First-principles data

formula	symmetry	system	method	remark	result
Mo	Im-3m	ordered alloy with Ru on 1 of 16 Mo sites, neutral Mo15Ru cell of symmetry Pm-3m, in tension along [100], other stresses relaxed	GGA-PBEsol	-	true tensile stress σ at ε = 12.5% 25.9 GPa; true tensile stress σ at ε = 15% 22.5 GPa
HfO2	Pca21	La on Hf's site next to Si on Hf's site, charge 0, spin 1/2, about C1 symmetry, nucleus: La with 8 O at 2.32 to 2.90 Å, part of the defect, 4.54 Å from the atom with the most spin	HSE	a lower, rearranged state exists; the electron may be partly the host's own	spin density integrated over the atom's Voronoi cell 0.006 electrons; Ns↑ − Ns↓ in the atom's PAW sphere 0.001 electrons; p-orbital spin population in the atom's PAW sphere 0.003 electrons; atomic d spin population ρd (PAW sphere) 0.001 electrons; f-orbital spin population in the atom's PAW sphere 0.001 electrons
ordered Ga₀.₅Al₀.₅Sb	P4̄m2, No. 115	Cr_Al center, ordered alloy	r2SCAN+rVV10 with HSE06 band edges	such peaks were too low in GaN; this method missed its lab check on levels	luminescence band maximum for radiative capture of a hole by the defect with charge -1 0.52 eV
a 4-atom Zn cluster on TiN(111), with a full layer of O in the places of the next N	-	lowest form found, unreacted with the surface	GGA-PBEsol	the same calculation in r2SCAN+rVV10 missed its lab check; a larger cell may hold a lower, longer shape; an idealized termination	Eb = [n E_adatom/slab − E_cluster/slab − (n − 1) E_slab]/n 0.79 eV; E_detach (one atom to an isolated adatom) 0.88 eV; energy per atom relative to the bulk metal 0.73 eV; per-atom atomization energy of the supported cluster, to free atoms and the bare surface 0.85 eV; energy to split into supported clusters of 2 and 2 atoms 0.87 eV